Simulation summary

Formula	System	Method	Remark	Result
hydroxylated (111) surface of MgO with a bridging OH coverage of 13.1 nm⁻²	C atom (bonded to 3 H and C; one of 2 alike) of intact adsorbed ZnEt2, coverage 1.09 per nm²	HSE06 ΔSCF on r²SCAN+rVV10 geometries	its lab check passed, but had no case like this	C 1s core-level binding energy (CLBE, from the surface's pre-adsorption vacuum level, aligned to one measured peak) 287.90 eV
hydroxylated (111)-oriented slab of bixbyite In2O3 with 3.4 bridged OH groups per nm²	C atom (in C12H33HfN4; bonded to 3 H and N; C-N 1.48 Å) of reacted Hf(NEtMe)4 (turned into C12H33HfN4 (with H from the slab, on O)), coverage 0.56 per nm²	r²SCAN ΔSCF on r²SCAN+rVV10 geometries	its lab check passed, but had no case like this; other products may be lower	C 1s core-level binding energy (CLBE, from the surface's pre-adsorption vacuum level, aligned to one measured peak) 290.62 eV
(0001) face of SiC (4H polytype) bearing one OH per uppermost Si atom	C atom (bonded to 3 H and Al; one of 3 alike) of intact adsorbed AlMe3, coverage 1.02 per nm²	HSE06 ΔSCF on r²SCAN+rVV10 geometries	its lab check passed, but had no case like this; an idealized termination	C 1s core-level binding energy (CLBE, from the surface's pre-adsorption vacuum level, aligned to one measured peak) 287.62 eV; C 1s CLS relative to the substrate component -0.23 eV
OH-covered β-Ga2O3(010) (terminal hydroxyl density 5.8 nm⁻², bridging hydroxyl density 5.8 nm⁻²)	C atom (in C5H5Mg; bonded to H, 2 C and Mg; one of 5 alike) of the adsorbed product of the step O-H* + MgCp2 → O-Mg(C5H5)* + CpH, coverage 0.73 per nm²	r²SCAN ΔSCF on r²SCAN+rVV10 geometries	its lab check passed, but had no case like this; the product may have lower forms	C 1s core-level binding energy (CLBE, from the surface's pre-adsorption vacuum level, aligned to one measured peak) 288.83 eV
dried amorphous SiO2 surface with strained, exposed Si and a free OH density of 1.4 nm⁻²	C atom (bonded to 3 H and C; 3.8 Å above the adsorbate-free surface's top heavy atom; one of 2 alike) of intact adsorbed SiH2(NEt2)2, coverage 0.69 per nm²	HSE06 ΔSCF on r²SCAN+rVV10 geometries	its lab check passed, but had no case like this; one small patch, and a learned potential made the glass; the surface is metastable, as it has a lower form; at best metastable, as a reacted form is lower	C 1s core-level binding energy (CLBE, from the surface's pre-adsorption vacuum level, aligned to one measured peak) 291.29 eV
bare Cu(111) surface	C atom (in CH3; bonded to 3 H, and to 3 Cu of the surface) of reacted CdMe2 (split into CH3Cd (on Cu) and CH3 (on Cu)), coverage 1.14 per nm²	RPBE ΔSCF on r²SCAN+rVV10 geometries	its lab check passed, but had no case like this; other products may be lower	C 1s core-level binding energy relative to EF (calibrated against one experimental peak) 283.70 eV
OH-terminated amorphous InGaZnO4 (6.9 OH nm⁻²)	C atom (in C5H14NOSn; bonded to H, 2 C and Sn) of the adsorbed product of the step O-Sn(iPr)(NMe2)2* + H2O → O-Sn(iPr)(NMe2)(OH)* + HNMe2 (earlier: Sn(iPr)(NMe2)3 binds at O-H and loses NMe2 as HNMe2), coverage 0.86 per nm²	PBEsol ΔSCF on r²SCAN+rVV10 geometries	its lab check passed, but had no case like this; one small patch, and a learned potential made the glass; the surface is metastable, as it has a lower form; the product may have lower forms	C 1s core-level binding energy (CLBE, from the surface's pre-adsorption vacuum level, aligned to one measured peak) 289.61 eV
bare Ir(111) surface	C atom (in C4H10AlO; bonded to H, O and 2 C) of the adsorbed product of the step AlMe2(OiPr) → AlMe(OiPr)* + Me*, coverage 0.98 per nm²	RPBE ΔSCF on r²SCAN+rVV10 geometries	its lab check passed, but had no case like this; the product may have lower forms	C 1s core-level binding energy relative to EF (calibrated against one experimental peak) 285.66 eV